unmodified (1̄11) face of monoclinic-phase HfO₂, reaction Hf(dmae)2* + Hdmae(g) → Hf(dmae)3* + H* (on O) (dmae = 2-dimethylaminoethoxide) at a top Hf atom (originally bonded to 6 O), 1.31 nm^2 surface supercell by rev-vdW-DF2//r²SCAN+rVV10 (remark: not checked against measurements; a state may be metastable; crowded by its periodic images) => reaction energy of the ligand's uptake -0.81 eV
MgF2(110), reaction Mg* + F* + Hdmae(g) → Mg(dmae)* + HF(g) (dmae = 2-dimethylaminoethoxide) at a top Mg atom (originally bonded to 5 F), 1.58 nm² cell by rev-vdW-DF2//r²SCAN+rVV10 (remark: not checked against measurements) => reaction energy of the ligand's uptake -0.41 eV